PBEsol gives cubic ZnTe (-0.5% equibiaxial strain in (001)) a conduction-band effective mass of 0.09 m0. Experimentally, unstrained ZnTe (F-43m) has an electron mass of 0.12 m_e (average weighted mass).
LDA gives CO2 (space group I-42d) a conduction-band effective mass of 0.87 m0.
r²SCAN+D3(BJ) predicts that CaCd2P2 (space group P-3m1) has a conduction-band effective mass of 0.15 m0.
LDA predicts that Al3As2Sb (space group I-4m2) (remark: doubtful) has a conduction-band effective mass of 0.33 m0.
PBEsol gives Al2GaP2As (space group I-4m2) (remark: doubtful) a conduction-band effective mass of 0.33 m0.
PBE predicts that GaB2N2P (space group I-4m2) (in the AlB2N2P lattice) has a conduction-band effective mass of 0.41 m0.
WC predicts that elpasolite Cs2AgSbCl6 (+3.6% equibiaxial strain in (111)) has a conduction-band effective mass of 0.36 m0.
LAK gives ZrTiNi2Sn2 (space group P-4m2) a conduction-band effective mass of 0.70 m0.
PBEsol gives GaAl2As2Sb (space group I-4m2) a conduction-band effective mass of 0.07 m0.
r2SCAN gives dolomite CaMgC2O6 a conduction-band effective mass of 1.95 m0.
PBEsol gives BGaP2 (space group P-4m2) (remark: doubtful: the gap is so narrow that the bands may be inverted) a conduction-band effective mass of 0.25 m0.
PBEsol predicts that YPS4 (space group I-4) has a conduction-band effective mass of 1.45 m0.